Simulation summary

Y8GeTe3Se3 (space group No. 166) by DFT (LDA) => average DOS within approximately ±0.4 eV of the Fermi level 0.471 states/eV per atom
AuIn2SnBi (11-20) surface (space group No. 156), 6.8 Å thick film by DFT (LDA) (remark: doubtful: it includes the strain energy of another functional's geometry) => surface energy γ 0.62 J m⁻²